## S at the Σ5 (310)[001] symmetric tilt grain boundary in fcc Ir, one solute atom per 0.94 nm²
RPBE results
remark: the same calculation in r2SCAN missed its lab check
segregation energy at the most stable site, relative to a substitutional site in bulk Ir (negative = favorable segregation): -1.80 eV